CuBe3AlO5 (R-3m, no. 166); DFT-r2SCAN; electronic permittivity by r2SCAN: 4.19
BaHf(PO4)2 (C2/m, no. 12); DFT-r2SCAN; electronic permittivity by r2SCAN: 2.83
K5Li3Ba4Mg4H24 (R3m, no. 160); DFT-r2SCAN; electronic permittivity by r2SCAN: 3.66
calcite-type aluminium orthoborate; DFT-r2SCAN; electronic permittivity by r2SCAN: 3.04
Ti2OsIr2Ge2 (F-43m, no. 216); DFT-r2SCAN; electronic permittivity by r2SCAN: 23.28
MgIn2Se2S2 (R-3m, no. 166); DFT-r2SCAN; electronic permittivity by r2SCAN: 5.78
CuZn2GaTe4 (I-42m, no. 121); DFT-r2SCAN; electronic permittivity by r2SCAN: 9.38
β′-molybdic anhydride; DFT-r2SCAN; electronic permittivity by r2SCAN: 5.48 [measured: MoO3 (Pnma): electronic permittivity 5.31]